Simulation summary

With ωB97M-V//ωB97X-D3(BJ), we obtain for the gas-phase protolysis SiCl4 + N2H4 → SiCl3NHNH2 + HCl (remark: this method missed its lab check on activation energies) a singlet TS enthalpy relative to isolated reactants (T = 298 K) of 54.4 kJ mol⁻¹.

With r²SCAN-D4//ωB97X-D3(BJ), we obtain for the gas-phase silylation reaction MoO2Cl2 + SiH4 → MoO2(SiH3)Cl + HCl (remark: not checked against measurements) a singlet TS enthalpy relative to isolated reactants (T = 298 K) of 153.2 kJ mol⁻¹.

Calculations on the gas-phase reaction P(NEt2)3 + H2O → P(NEt2)2(OH) + HNEt2 with ωB97M-V//PBE0-D3(BJ) (remark: not checked against measurements; the barrier from the reactants' complex may be much higher) yield a ΔH‡ (298 K), one step, relative to separated reactants of 124.6 kJ mol⁻¹, a one-step free-energy barrier at T = 298 K and p = 1 bar, measured from the isolated reactants of 177 kJ mol⁻¹, a one-step free-energy barrier at T = 500 K and p = 1 bar, measured from the isolated reactants of 210 kJ mol⁻¹ and a one-step free-energy barrier at T = 700 K and p = 1 bar, measured from the isolated reactants of 243 kJ mol⁻¹.

With r²SCAN-D4//PBE0-D3(BJ), we obtain for the gas-phase reaction Hf(NMe2)3(NEtMe) → Hf(NHMe)(NMe2)3 + C2H4 (remark: not checked against measurements) a ΔH‡_298K for a single step of 266.6 kJ mol⁻¹.

With CCSD(T)//PBE0-D3(BJ), we obtain for the gas-phase reaction ZrCl3(NHMe) → ZrHCl3 + HN=CH2 (remark: not checked against measurements; the saddle lies below the separated products) a ΔH‡_298K for a single step of 181.8 kJ mol⁻¹.

Calculations on the gas-phase reaction Zn(OMe)2 + HF → ZnF(OMe) + MeOH with CCSD(T)//PBE0-D3(BJ) (remark: not checked against measurements; the saddle lies below the separated products; the reactants first form a complex; the barrier from the reactants' complex may be much higher) yield a ΔH‡ (298 K), one step, relative to separated reactants of -50.9 kJ mol⁻¹.

With r²SCAN-D4//PBE0-D3(BJ), we obtain for the gas-phase reaction AlMe2Cl + H2O → AlMeCl(OH) + CH4 (remark: not checked against measurements; the reactants first form a complex; the barrier from the reactants' complex may be much higher) a ΔH‡ (298 K), one step, relative to separated reactants of -32.6 kJ mol⁻¹.

With ωB97M(2)//PBE0-D3(BJ), we obtain for the gas-phase reaction In(NHMe)3 → InH(NHMe)2 + HN=CH2 (remark: not checked against measurements) a ΔH‡_298K for a single step of 168.4 kJ mol⁻¹.